Simulation summary

HSE06 gives a pair made of silicon incorporated on the hafnium sublattice and tantalum incorporated on the hafnium sublattice in orthorhombic HfO2 (Pca21) a metastable charge-state transition level (+1/0) referenced to the VBM of 4.89 eV, a metastable charge-state transition level (+1/0) under the CBM of 1.20 eV, a metastable charge-state transition level (0/-1) referenced to the VBM of 4.77 eV, a metastable charge-state transition level (0/-1) under the CBM of 1.32 eV, a metastable charge-state transition level (-2/-3) referenced to the VBM of 5.57 eV and a metastable charge-state transition level (-2/-3) under the CBM of 0.52 eV. r2SCAN predicts that an oxygen self-interstitial in monoclinic ZrO2 (P21/c) has a metastable charge-state transition level (+2/+1) referenced to the VBM of 0.15 eV, a metastable charge-state transition level (+1/0) referenced to the VBM of 0.32 eV, a metastable charge-state transition level (0/-1) referenced to the VBM of 2.01 eV and a metastable charge-state transition level (-1/-2) referenced to the VBM of 1.32 eV. HSE06 gives a pair made of aluminum incorporated on the hafnium sublattice and aluminum incorporated on the hafnium sublattice in monoclinic HfZrO4 (Pc) (an ordered alloy) a metastable charge-state transition level (-1/-2) referenced to the VBM of 1.37 eV and a metastable charge-state transition level (-1/-2) under the CBM of 4.22 eV. r2SCAN gives a pair made of nitrogen incorporated on the oxygen sublattice and a hydrogen interstitial defect in sapphire (Al2O3) a metastable charge-state transition level (+3/+2) referenced to the VBM of -0.14 eV and a metastable charge-state transition level (-1/-2) referenced to the VBM of 4.82 eV. r2SCAN gives Hf on Ga's site next to S on O's site in β-Ga2O3 (C2/m) (remark: Hf_Ga–S_O(+5) may not be converged; the host may rearrange around Hf_Ga–S_O(+5)) a metastable charge-state transition level (+5/+4) referenced to the VBM of 0.38 eV.